Calculated properties

Task: estimate the SCAN result for TaMo$_{2}$ [Cmcm] (remark: doubtful: it includes the strain energy of another functional's geometry).
Answer: formation energy -0.13 eV/atom

Q: What does DFT-HSE06 give for ordered Hf$_{0.5}$Zr$_{0.5}$SiAs [P4mm]?
A: The formation energy is -0.81 eV/atom.

Task: estimate the SevenNet-0+D3(BJ) (machine-learned potential) result for LaZr2NbO8 [I-4].
Answer: formation energy -3.23 eV/atom

Q: What does DFT-HSE06 give for Cs2ScO6Cl [Fm-3m]?
A: The formation energy is -0.50 eV/atom.